orthorhombic GaSeS [Pmna]
functional: HSE06 hybrid DFT
calculated band gap: 2.33 eV

Mn6BGe2 [P-62m], +0.5% uniaxial strain along [11-20]
functional: PBEsol+DMFT
largest lasting moment of a d shell in the paramagnet: 2.897 μB
largest instantaneous moment of a d shell: 3.213 μB

rhombohedral Cu5Ir [R32], (10-10) biaxial strain, ε = -0.75%
functional: PET-MAD-S 1.6 (machine-learned potential)
energy relative to the unstrained cell: 1.233 meV/atom
mean in-plane stress, positive in tension: -2.135 GPa

rhombohedral Ba2AsBr [R-3m]
functional: SevenNet-l3i5 (machine-learned potential)
shear modulus (Hill average): 8.42 GPa
Young's modulus (Hill average): 21.81 GPa
elastic constant C11: 49.63 GPa
elastic constant C12: 18.17 GPa
elastic constant C13: 16.61 GPa
elastic constant C33: 12.67 GPa